Simulation summary

GGA-PBEsol run on α-GeTe in R3m, (11-20) surface, 12.5 Å film finished: calculated band gap Eg = 0.54 eV [measured: bulk GeTe (R3m): optical gap = 0.8 eV (crystalline, approximate absorption edge, probably Burstein-shifted above the true gap)]
HSEsol run on HfTiO4 in P21/m, (010) surface, 5.5 Å film (remark: doubtful: the cell's symmetry or starting geometry may have kept it from a lower structure) finished: calculated direct band gap = 5.275 eV
GGA-PBEsol run on perovskite Sc₃AlN, Sb substituting for Al (SbAl), 1 in 7 finished: substitutional energy = -0.82 eV
GGA-PBE run on orthorhombic ordered In₀.₂Ga₀.₈P in No. 44 finished: unit-cell parameter a = 3.952 Å, b lattice parameter = 19.79 Å, lattice parameter c = 5.595 Å
HSE06@PBE run on CdSO4 in Cmcm finished: calculated band gap Eg = 5.19 eV
LDA run on orthorhombic TiSiO₄(0 1 0) surface in No. 65, 12.5 Å film finished: EA = 6.91 eV
GGA-PBE run on Ga6P3Sb2As in P1, neutral Sb vacancy, 48-atom cell, from the pure elements (remark: doubtful: it relaxed to a cell whose proportions differ from the given one's by over 8%) finished: formation enthalpy = 2.03 eV
PET-OMat-S (machine-learned potential) run on monoclinic VMoNi₄ in No. 12 finished: bulk modulus B = 212 GPa